Calculated properties

formula & space group & system & functional & remark & log₁₀ D (D in m²/s) at 100 °C & log₁₀ D (D in m²/s) at 400 °C & log₁₀ D (D in m²/s) at 800 °C & Arrhenius activation energy E_a of diffusion at 400 °C [eV] & base-10 logarithm of the Arrhenius prefactor for diffusion in m²/s at 400 °C \\
\hline
tetragonal Ti₂N & P4₂/mnm & Sᵢ diffusion, at rest S takes a site of N and pushes that atom out, in the fastest direction, along [001] & r2SCAN + harmonic transition-state theory & not checked against measurements; the lowest interstitial has a host atom off its site, which may take a high barrier to reach; in the undisturbed crystal it would dissolve less, bind to vacancies more strongly and perhaps move faster; one saddle of the network is mostly a move of host atoms, with an assumed prefactor; reaching this path from the most stable site may cost more & -16.2 & -12.2 & -10.3 & 0.67 & -7.2 \\